DFT results

r²SCAN predicts that corundum-type ytterbium(III) sulfide has a colour CIELAB (L*) of 41, a colour CIELAB (a*) of 0.00, a colour CIELAB (b*) of -5 and a colour CIELAB (C*) of 5.
r²SCAN predicts that rhombohedral GaIr2RhSc4 (space group R-3m) has a colour CIELAB (L*) of 70, a colour CIELAB (a*) of 5, a colour CIELAB (b*) of 10 and a colour CIELAB (C*) of 11.
r²SCAN predicts that trigonal Zn6RuY2 (space group P-3m1) has a colour CIELAB (L*) of 82, a colour CIELAB (a*) of -2, a colour CIELAB (b*) of 0.00 and a colour CIELAB (C*) of 2.
r²SCAN predicts that tetragonal Pt12ZrY3 (space group P4/mmm) has a colour CIELAB (L*) of 82, a colour CIELAB (a*) of -2, a colour CIELAB (b*) of -3 and a colour CIELAB (C*) of 4.
r²SCAN gives cubic Sn2CoLa6 (space group Fm-3m) a colour CIELAB (L*) of 73, a colour CIELAB (a*) of 8, a colour CIELAB (b*) of -7 and a colour CIELAB (C*) of 10.
r²SCAN gives tetragonal Pd6VZr (space group P4/mmm) a colour CIELAB (L*) of 84, a colour CIELAB (a*) of -2, a colour CIELAB (b*) of -2 and a colour CIELAB (C*) of 3.
r²SCAN predicts that Pd4Cu3Al (space group I4/mmm) has a colour CIELAB (L*) of 82, a colour CIELAB (a*) of 0.00, a colour CIELAB (b*) of 8 and a colour CIELAB (C*) of 8.
r²SCAN gives orthorhombic BeLaGe2 (space group Cmcm) a colour CIELAB (L*) of 78, a colour CIELAB (a*) of 0.00, a colour CIELAB (b*) of 0.00 and a colour CIELAB (C*) of 0.00.
r²SCAN predicts that Sc2CoCuGa4 (space group Amm2) has a colour CIELAB (L*) of 78, a colour CIELAB (a*) of 1, a colour CIELAB (b*) of 2 and a colour CIELAB (C*) of 2.
r²SCAN predicts that orthorhombic Al9Pd3La2 (space group Cmcm) has a colour CIELAB (L*) of 80, a colour CIELAB (a*) of 0.00, a colour CIELAB (b*) of 0.00 and a colour CIELAB (C*) of 0.00.
r²SCAN predicts that trigonal AlGa6Ag3 (space group P-3m1) has a colour CIELAB (L*) of 92, a colour CIELAB (a*) of 1, a colour CIELAB (b*) of -1 and a colour CIELAB (C*) of 1.
r²SCAN predicts that La2ScS3 (space group P-3m1) has a colour CIELAB (L*) of 71, a colour CIELAB (a*) of 14, a colour CIELAB (b*) of 43 and a colour CIELAB (C*) of 45.
r²SCAN predicts that Sc3Hf2Sb3 (space group P63/mcm) has a colour CIELAB (L*) of 71, a colour CIELAB (a*) of 0.00, a colour CIELAB (b*) of 2 and a colour CIELAB (C*) of 2.
r²SCAN predicts that BaCaPd2As2 (space group P-3m1) has a colour CIELAB (L*) of 67, a colour CIELAB (a*) of 11, a colour CIELAB (b*) of -3 and a colour CIELAB (C*) of 11.
r²SCAN gives TbPtGe2 (space group Immm) a colour CIELAB (L*) of 75, a colour CIELAB (a*) of 0.00, a colour CIELAB (b*) of 1 and a colour CIELAB (C*) of 1.
r2SCAN+rVV10 predicts that rhombohedral In4BiAgSe8 (space group R3m) has a colour CIELAB (L*) of 64, a colour CIELAB (a*) of 0.00, a colour CIELAB (b*) of -2 and a colour CIELAB (C*) of 2.
r²SCAN predicts that Y2Rh4AlGe3 (space group P-4m2) has a colour CIELAB (L*) of 76, a colour CIELAB (a*) of 1, a colour CIELAB (b*) of 1 and a colour CIELAB (C*) of 1.
r2SCAN+rVV10 gives trigonal PuBrCl (space group P3m1) a colour CIELAB (L*) of 43, a colour CIELAB (a*) of 9, a colour CIELAB (b*) of 8 and a colour CIELAB (C*) of 12.
r²SCAN gives cubic SnPdNiZr (space group F-43m) a colour CIELAB (L*) of 73, a colour CIELAB (a*) of -1, a colour CIELAB (b*) of 2 and a colour CIELAB (C*) of 3.
r²SCAN gives orthorhombic In5Ca (space group Immm) a colour CIELAB (L*) of 93, a colour CIELAB (a*) of 0.00, a colour CIELAB (b*) of 0.00 and a colour CIELAB (C*) of 0.00.
r²SCAN gives tetragonal Ga10Os3Er2 (space group P4/mbm) a colour CIELAB (L*) of 74, a colour CIELAB (a*) of 0.00, a colour CIELAB (b*) of 0.00 and a colour CIELAB (C*) of 1.
r²SCAN gives Ba2Pd4AuIn3 (space group P-4m2) a colour CIELAB (L*) of 79, a colour CIELAB (a*) of 7, a colour CIELAB (b*) of 8 and a colour CIELAB (C*) of 11.
r²SCAN gives potassium-intercalated graphite (KC8) a colour CIELAB (L*) of 73, a colour CIELAB (a*) of -2, a colour CIELAB (b*) of 86 and a colour CIELAB (C*) of 86.
r²SCAN predicts that monoclinic GaPdMg3 (space group Pm) has a colour CIELAB (L*) of 89, a colour CIELAB (a*) of -1, a colour CIELAB (b*) of 1 and a colour CIELAB (C*) of 1.
r²SCAN gives hexagonal Zn2NiZr6 (space group P-62m) a colour CIELAB (L*) of 81, a colour CIELAB (a*) of -1, a colour CIELAB (b*) of 0.00 and a colour CIELAB (C*) of 1.
r²SCAN predicts that tetragonal ordered Hf0.25Ti0.75Mn (space group P4/mmm) has a colour CIELAB (L*) of 68, a colour CIELAB (a*) of 2, a colour CIELAB (b*) of -2 and a colour CIELAB (C*) of 3.
r²SCAN gives orthorhombic ordered Hf0.25Zr0.75 (space group Pmm2) a colour CIELAB (L*) of 83, a colour CIELAB (a*) of -2, a colour CIELAB (b*) of 2 and a colour CIELAB (C*) of 3.
r²SCAN gives U2OsC2 (space group I4/mmm) a colour CIELAB (L*) of 78, a colour CIELAB (a*) of -1, a colour CIELAB (b*) of 2 and a colour CIELAB (C*) of 2.
r²SCAN predicts that HfIrAl5 (space group P4/mmm) has a colour CIELAB (L*) of 77, a colour CIELAB (a*) of 1, a colour CIELAB (b*) of 2 and a colour CIELAB (C*) of 3.
r²SCAN predicts that Ti4TaIn3 (space group I4/mmm) has a colour CIELAB (L*) of 80, a colour CIELAB (a*) of 1, a colour CIELAB (b*) of 8 and a colour CIELAB (C*) of 8.
r²SCAN gives monoclinic Zn3Au9Ba (space group C2/m) a colour CIELAB (L*) of 88, a colour CIELAB (a*) of -2, a colour CIELAB (b*) of 8 and a colour CIELAB (C*) of 8.
r²SCAN gives orthorhombic Ga3CuBa (space group Cmcm) a colour CIELAB (L*) of 78, a colour CIELAB (a*) of 3, a colour CIELAB (b*) of 3 and a colour CIELAB (C*) of 4.